{"compound": "hexagonal Ca2PtO4", "space_group": "P-62m", "method": "DFT-r2SCAN", "bulk modulus B_0 [GPa]": 141}
{"compound": "monoclinic W5SbO18(NO2)", "space_group": "C2", "method": "r²SCAN+U", "cell volume per atom [Å³ per atom]": 13.1}
{"compound": "PdSe2", "space_group": "C2/c", "method": "DFT-r2SCAN", "bulk modulus B_0 [GPa]": 54}
{"compound": "monoclinic Ca3Mg2Al4Si4P2", "space_group": "C2/m", "method": "DFT-r2SCAN", "mass density [g/cm³]": 2.34, "energy above the lowest-energy combination of other phases [meV/atom]": 41, "crystal binding energy relative to isolated atoms [eV/atom]": 3.88}